DFT results

r2SCAN + SOC run on Zr₂Ta₃Fe (P6₃/mmc) finished: Zr orbital moment for magnetization along the c axis = -0.017 μB, Ta orbital moment for magnetization along the c axis = -0.019 μB, Fe orbital moment for magnetization along the c axis = 0.030 μB, m_orb(Zr) for M ∥ a = -0.028 μB, m_orb(Ta) for M ∥ a = -0.008 μB, m_orb(Fe) for M ∥ a = 0.036 μB